Simulation summary

Co1 Hf2 Sn2 Zr4 [Amm2, no. 38]
functional: hybrid DFT (HSE06)
DOS near E$_{F}$ (about ±0.2 eV): 0.553 states/eV per atom